DFT results

formula; symmetry; theory; result
KGaGe2Se6; P1; r2SCAN+rVV10; atomic volume 27.2 Å3/atom
Lu2U4O13; C2/m; r2SCAN; formation energy per atom -3.55 eV atom⁻¹
NbFe3B2; P6/mmm; PBE; "ρ 7.77 g/cm³; E_compound − E_competing phases 83 meV atom⁻¹; cohesive energy (E_coh) 6.07 eV atom⁻¹; DOS(E_F) 0.66 per eV per atom"
LaTiOsO6; C2/m; r2SCAN; atomic volume 12.9 Å3/atom